DFT results

PBEsol gives the (100) surface of ScPd5Ag2 (I4/mmm) (8.0 Å film) a work function Φ of 4.63 eV.
r2SCAN predicts that a film, in (110) orientation, of intermetallic Zr3Fe2Cu (roughly 9 Å in thickness, outermost Cu sites occupied by Zn) has a work function Φ of 4.15 eV.
PBEsol predicts that the (10-10) surface of BaPt2In (P63/mmc) (12.0 Å film) has a work function Φ of 3.64 eV.
PBEsol predicts that the (1 0 0) face of Ti2Se (titanium selenide) (C2/m) (13.7 Å thick film) has a work function Φ of 4.15 eV.
HISS gives the (0 1 0) face of NaO3 (sodium oxide) (Imm2) (13.5 Å thick film) a work function Φ of 6.08 eV.
r²SCAN+rVV10 predicts that the (0 1 0) face of intermetallic TiNi2CuAl2 (Amm2) (6.3 Å thick film) has a work function Φ of 4.63 eV.
optB86b-vdW+SOC predicts that the (1 1 1) face of Fe (Fm-3m) (5.9 Å thick film) (remark: doubtful) has a work function Φ of 5.35 eV. Experimentally, Fe (bcc, Im-3m) has a work function of 4.81 eV (single crystal, (111) face, photoemission).
PBEsol gives the (11-20) surface of LaSc2NO2 (P-3m1) (6.4 Å film) a work function Φ of 2.55 eV.
r2SCAN gives the (100) surface of Rh3BSn (I4/mcm) (5.7 Å film) a work function Φ of 4.30 eV.
r2SCAN predicts that the (1 0 0) face of Ti4CO5 (C2/m) (12.2 Å thick film) has a work function Φ of 3.28 eV.
HSE06 gives the (1 1 0) face of MgPtPdGe (magnesium platinum palladium germanide) (F-43m) (8.8 Å thick film) a work function Φ of 4.25 eV.
vdW-DF-cx predicts that the (1 1 0) face of intermetallic TaPt2 (Immm) (11.4 Å thick film) has a work function Φ of 4.69 eV.